Computed values

1. the gas-phase dissociative electron attachment e⁻ + CH2=C=O → CO + CH2⁻, parent molecule: ketene: B2GP-PLYP-D3(BJ)//ωB97X-D3(BJ) (remark: not checked against measurements) thermochemical threshold energy at 0 K 2.83 eV
2. AlN(10-10) with one NH2 adsorbed at each top-layer Al site and one H at each top-layer N site, Al atom (in C4H10AlO; bonded to O and C, and to 2 N of the surface) of the adsorbed product of the step N-H* + AlMe2(OiPr) → N-AlMe(OiPr)* + CH4, coverage 1.08 per nm²: PBEsol ΔSCF on r2SCAN+rVV10 geometries (remark: its lab check passed, but had no case like this; its calibration, in a metal, may not carry over; the product may have lower forms) core-level Al 2p3/2 binding energy (from the vacuum level of the adsorbate-free surface, calibrated to one measured line) 77.38 eV
3. amorphous InGaZnO4 (cooled at 3 K/ps), O atom (bonded to 1 Ga and 3 Zn at 1.89 to 2.06 Å), defect-free, quenched sample 1: r2SCAN with semicore states (remark: such values missed their lab check; a learned potential made the glass; the sign means little, as η is near 1) quadrupole coupling C_Q of ¹⁷O 2.24 MHz
4. S at the coincidence interface of Cu(111) with Ti(0001), one solute atom per 0.66 nm², matched at 4:3 surface cells, rotated by 30°, Ti strained by -0.6% and -0.6%: RPBE (remark: not checked against measurements; an idealized interface, with no sites tried inside the Ti) segregation energy from a substitutional site in bulk Cu (negative if bound) (most stable site) -1.26 eV
5. Ti on free-standing pristine 1L 1H-MoS2 under +2% biaxial strain (tensile): RPBE on r2SCAN+rVV10 geometries (remark: not checked against measurements; assumes that the spin changes freely) barrier to pass through the sheet from where it lands 1.16 eV
6. CH3CHO adsorbed on Ru(0001): RPBE//rev-vdW-DF2 (remark: the same calculation in rev-vdW-DF2 missed its lab check) adsorption energy (negative if bound) -0.20 eV, formation energy (against CH4(g), H2O(g) and H2(g)) 2.51 eV
7. the reaction W(cyclo[CCHCHCHCHCH])(C6H6)* → W(C6H6)* + cyclo[CCHCHCHCHCH]* on Si-terminated tetragonal WSi2(112): harmonic transition-state theory on rev-vdW-DF2 (remark: this method missed its lab check on barriers) log10 of the forward rate constant in s⁻¹ (200 °C) 10.3, log10 of the forward rate constant in s⁻¹ (300 °C) 10.8, log10 of the forward rate constant in s⁻¹ (400 °C) 11.2, log10 of the backward rate constant in s⁻¹ (300 °C, per site at unit coverages) -3.8
8. the gas-phase reaction TiCl3(OMe) → TiCl3 + OMe: r2SCAN-D4//PBE0-D3(BJ) (remark: not checked against measurements) bond dissociation enthalpy at 298 K 400.6 kJ/mol
9. reaction Mo((CH3)3CN)2(N(CH3)2)2* + H* → Mo((CH3)3CN)2(N(CH3)2)* + HN(CH3)2* on Mo(321): rev-vdW-DF2 (remark: this method missed its lab check; only an estimate, as no saddle converged) activation barrier from the separately adsorbed reactants 1.45 eV
10. zinc oxide, F in an interstitial position, charge -1, no free-carrier scattering, 1e20 defects/cm³: r2SCAN + T-matrix and Boltzmann transport (remark: this method missed its lab check on dopants that give free carriers; the defect's scattering is probably a little low; the longest shear waves are probably too slow) mean phonon-defect scattering rate from the force-constant change alone (0.5 THz) 0.037 ns⁻¹, mean phonon-defect scattering rate from the force-constant change alone (1 THz) 0.51 ns⁻¹
11. beryllium oxide (P63mc), four-layer cubic inclusion on (0001), both faces together: HSE06 on r2SCAN geometries step in an electron's potential energy across the fault (going towards the cation face) -0.530 eV
12. protonolysis reaction SiH2Cl2(g) + CH3OH(g) → SiHCl2OCH3(g) + H2(g): transition-state theory with Eckart tunneling on ωB97M-V//ωB97X-D3(BJ) (remark: this method missed its lab check on rates) log10 of the reaction probability per collision (100 °C, high-pressure limit) -19.9, log10 of the reaction probability per collision (200 °C, high-pressure limit) -16.9, log10 of the reaction probability per collision (300 °C, high-pressure limit) -14.9, log10 of the reaction probability per collision (400 °C, high-pressure limit) -13.4
13. Si4O5N2/Si(001) interface, Si dangling bond (backed by three Si, a centre of the Pb family) near the interface, 0.9 Å into the Si from interface 1, total charge 0, reaction: Si• + H2 → Si-H + H: DFT (r2SCAN) (remark: one path at one site in one model; the released atom ends up bonded, not free; the reactants have a lower arrangement; only H's modes are counted; the same calculation in HSE06 missed its lab check) zero-point correction to the forward barrier (with hydrogen) -0.113 eV, zero-point correction to the forward barrier (with deuterium) -0.080 eV, zero-point correction to the reverse barrier (with hydrogen) -0.108 eV, zero-point correction to the reverse barrier (with deuterium) -0.077 eV, zero-point correction to the reaction energy (with hydrogen) -0.005 eV, zero-point correction to the reaction energy (with deuterium) -0.003 eV
14. amorphous indium zinc oxide with an atomic In:Zn ratio of 1:5, O atom (bonded to 1 In and 3 Zn; 2.42 Å from the defect) at interstitial H (charge -1; as H on metal; nearest metals Zn at 1.6 Å, Zn at 1.7 Å, Zn at 2.7 Å, Zn at 2.8 Å and In at 2.8 Å): HSE06 on r2SCAN geometries (remark: such values missed their lab check; a learned potential made the glass; usually not the lowest form at this charge) quadrupole coupling C_Q of ¹⁷O 2.33 MHz
15. trigonal BaSi2 (P-3m1), r2SCAN structure: r2SCAN + SOC + Boltzmann transport with a constant mean free path (remark: the same calculation in r2SCAN missed its lab check) apparent carrier density from the size of the mean Hall coefficient at 295 K 5.19 ×10²² cm⁻³, Hall mobility at 295 K per nm of mean free path 0.428 cm²/(V s)
16. trimolybdenum silicide (Pm-3n), Si_Mo-V_Mo pair: RPBE (remark: the same calculation in r2SCAN missed its lab check on diffusion in compounds) migration barrier 1.47 eV, activation energy of diffusion, formation plus migration (stoichiometric crystal at 300 °C) 4.88 eV